formula, system, theory, remark, defect level (+1/-1) above EV of 4H-SiC [eV]
H interstitial near the nitrided SiO2–4H-SiC(11-20) interface, "host a-SiO2, depth from interface 1: 2.3 Å, bonded neighbors: 1 N at q = +1, 1 Si at q = -1", DFT (r2SCAN), one site in one model; its depth differs with its charge; the same calculation in HSE06 missed its lab check, 2.25